Simulation summary

CrTiSbO6 (P42nm) by r2SCAN+U → density 5.47 g/cm³, E_hull (compound itself excluded from the hull) 2 meV per atom
Ag2O3 (Fdd2) by the study of doping limits (r2SCAN, against HSE06's band edges) → n-type doping limit below the CBM -1.31 eV, E_pin(p-type) − E_VBM 0.69 eV, lower of the n-type and p-type doping limits -1.31 eV